DFT results

Cd3Zn2O5 (R-3m), neutral Cd vacancy (site 1 of 2), 30-atom cell by vdW-DF-cx -> density of electronic states g(E) within roughly 0.4 eV on either side of the Fermi level 0.350 states/eV per atom
pyrite-type NiS2 (Pa-3) by GGA-PBEsol -> density of electronic states g(E) within roughly 0.4 eV on either side of the Fermi level 0.698 states/eV per atom
monoclinic SiC (Cm, #8) by PBEsol+D3(BJ) -> density of electronic states g(E) within roughly 0.4 eV on either side of the Fermi level 0.134 states/eV per atom
A15 PbNb3 (Pm-3n, #223) by WC -> density of electronic states g(E) within roughly 0.4 eV on either side of the Fermi level 1.186 states/eV per atom